- Cs2I6Po (111) surface (No. 225), terminated by CsI3 over Po: r2SCAN+rVV10 tensile surface stress averaged over directions 0.0 N/m
- Ge3O8Zn2 (100) surface (No. 12), terminated by Zn over 4 O: r2SCAN meta-GGA tensile surface stress averaged over directions -2.3 N/m
- Ag2NiRhO4 (P2/m), (11-1) surface, ending in 2 O over Ag2NiRh: r2SCAN meta-GGA tensile surface stress averaged over directions 1.6 N/m
- Tb2Al3Si2 (C2/m), (11-2) surface, ending in Si over Tb2Al3: r2SCAN meta-GGA tensile surface stress averaged over directions 0.7 N/m
- Mn2HfWO8 (Cmmm), (010) surface, ending in 2 O over Mn2HfWO4: r2SCAN+U tensile surface stress averaged over directions 0.6 N/m
- AuIn2Na (100) surface (No. 63), terminated by AuIn2Na over AuIn2Na: r2SCAN meta-GGA tensile surface stress averaged over directions 0.3 N/m
- AlCa2Pt2Zn (010) surface (No. 72), terminated by Ca over Pt: r2SCAN meta-GGA tensile surface stress averaged over directions 1.2 N/m
- SrSbSe2F (P4/nmm), (111) surface, ending in Sr over Se: r2SCAN+rVV10 tensile surface stress averaged over directions -0.1 N/m
- Bi6RuO12 (P-1), (1-10) surface, ending in Bi over O: r2SCAN meta-GGA tensile surface stress averaged over directions 0.4 N/m
- K2MnS2 (110) surface (No. 72), terminated by K over S: r2SCAN+rVV10 tensile surface stress averaged over directions 0.2 N/m
- AlFe4Si2V (11-20) surface (No. 166), terminated by AlFe4Si2V over AlFe4Si2V: r2SCAN meta-GGA tensile surface stress averaged over directions 3.6 N/m
- GeSb4Te4 (10-11) surface (No. 164), terminated by Te over Sb and Te: r2SCAN+rVV10 tensile surface stress averaged over directions 0.5 N/m
- I3La3Pb (100) surface (No. 214), terminated by LaI over PbLaI: r2SCAN+rVV10 tensile surface stress averaged over directions 0.4 N/m
- NbVCr (Imma), (110) surface, ending in half a plane of VCr over Nb: r2SCAN meta-GGA tensile surface stress averaged over directions 1.5 N/m
- L10 NiCu (P4/mmm), (101) surface, ending in NiCu over NiCu: r2SCAN meta-GGA tensile surface stress averaged over directions 2.0 N/m
- Hf2Nb2C3 (C2/m), (100) surface, ending in half a plane of C over Hf: r2SCAN meta-GGA tensile surface stress averaged over directions 0.7 N/m
- LaRh3Si2 (010) surface (No. 74), terminated by a half layer of LaRh over Si: r2SCAN meta-GGA tensile surface stress averaged over directions 1.5 N/m
- BaCdS2 (001) surface (No. 62), terminated by S over Cd: r2SCAN+rVV10 tensile surface stress averaged over directions -0.3 N/m
- Ge4Mo3Sc2 (100) surface (No. 62), terminated by 2 Sc over Ge: r2SCAN meta-GGA tensile surface stress averaged over directions 2.5 N/m
- K3NbS4 (010) surface (No. 62), terminated by K over S: r2SCAN+rVV10 tensile surface stress averaged over directions 0.2 N/m
- CoGaV6 (110) surface (No. 200), terminated by a half layer of V over 2 V and CoGa: r2SCAN meta-GGA tensile surface stress averaged over directions 1.2 N/m
- Ca2PdZn2 (101) surface (No. 71), terminated by a half layer of Zn over Ca: r2SCAN meta-GGA tensile surface stress averaged over directions 0.6 N/m
- HgCN2 (P21/c), (001) surface, ending in N over N and C: r2SCAN+rVV10 tensile surface stress averaged over directions 0.0 N/m
- O3SiSn (010) surface (No. 13), terminated by Sn2O2 (out of Sn2O6) over 4 O (out of Sn2O6) and 2 Si: r2SCAN meta-GGA tensile surface stress averaged over directions -0.1 N/m
- Ba3O11Te4 (001) surface (No. 2), terminated by O (out of BaO3) over Te, BaO2 (out of BaO3) and O: r2SCAN meta-GGA tensile surface stress averaged over directions 0.2 N/m
- PtBi2 (Pbca), (010) surface, ending in Bi over Pt: r2SCAN+rVV10 tensile surface stress averaged over directions 0.0 N/m
- Ag3BaSr (001) surface (No. 63), terminated by Ag3BaSr over Ag3BaSr: r2SCAN meta-GGA tensile surface stress averaged over directions 0.4 N/m
- P5SeY6 (131) surface (No. 12), terminated by P5SeY6 over P5SeY6: r2SCAN meta-GGA tensile surface stress averaged over directions 1.5 N/m
- SnZr2 (100) surface (No. 62), terminated by Zr over Zr and Sn: r2SCAN meta-GGA tensile surface stress averaged over directions 0.7 N/m
- MgNi4Y (100) surface (No. 216), terminated by a half layer of Y over 2 Ni: r2SCAN meta-GGA tensile surface stress averaged over directions 1.9 N/m
- LaRh2ZnSi (P4/nmm), (101) surface, ending in half a plane of La over RhZn: r2SCAN meta-GGA tensile surface stress averaged over directions 1.5 N/m
- GdCu (Pm-3m), (100) surface, ending in half a plane of Cu over Gd: r2SCAN meta-GGA tensile surface stress averaged over directions 0.6 N/m